* inward-diffusion transition state of B at the stepped Ir(211) surface, B coverage 1.4 atoms/nm², between the most stable subsurface sites at depths of up to 2.15 Å and 2.15–4.3 Å: rev-vdW-DF2 Δr_max (host atoms) 1.05 Å, deformation energy E_def of the host lattice 3.12 eV